{"formula": "β-Si₃N₄(0001) covered with NH₂ (6.0 nm⁻²) and NH (6.0 nm⁻²)", "case": "band of the bend of NH bonded to two Si (mixed with the antisymmetric Si-N stretch of NH bonded to two Si; the 2nd highest in wavenumber of 3 such; one mode per cell) at the reacting site after the step N-H* + B2H6 → N-B2H5* + H2, 1.5 nm² cell", "xc": "r²SCAN+rVV10", "remark": "such values missed their lab check in r2SCAN+rVV10; the product may have lower forms", "ω_harm [cm⁻¹]": 1149, "harmonic wavenumber ν̃ of the deuterated analogue (D instead of H) [cm⁻¹]": 1004}
{"formula": "amorphous Al2O3 on amorphous InGaZn4O7", "case": "added N atom (bonded to 1 Zn at 1.93 Å, 1 Ga at 1.94 Å and 2 Al at 1.95 to 2.03 Å; 1.2 Å into the amorphous Al2O3 from the interface) at an O vacancy with 2 N in place of 2 O beside it (charge 0; 1.3 Å into the amorphous Al2O3 from the interface) in a stack", "xc": "HSE06 ΔSCF", "remark": "atoms' shifts narrowly missed their lab check; one small model of the interface; includes a wider rearrangement of the stack; atoms move off their sites", "core-level N 1s binding energy (on a scale that puts the mean O 1s line of the amorphous Al2O3 at 531 eV, calibrated to one measured line of each element) [eV]": 396.63}
{"formula": "reaction Pt(acac)2(g) + 3/2 SiH4(g) → Pt(s) + 3/2 SiH3OC(CH3)(CHC(CH3)(O))(g) + 1/2 CH3C(CH2)OH(g) + 1/4 C2H4(g) + 1/2 HCHO(g)", "case": "acac: acetylacetonate", "xc": "ωB97M-V with measured sublimation enthalpies", "remark": "this method missed its lab check", "ΔH(298 K) of reaction [eV]": -1.77}
{"formula": "the gas-phase dissociative ionization e⁻ + WO2(NEt2)2 → WO2(NEt2) + NEt2⁺ (rearranged) + 2 e⁻", "xc": "B2GP-PLYP-D3(BJ)//ωB97X-D3(BJ)", "remark": "not checked against measurements", "thermodynamic energy threshold E_thr at 0 K [eV]": 9.14}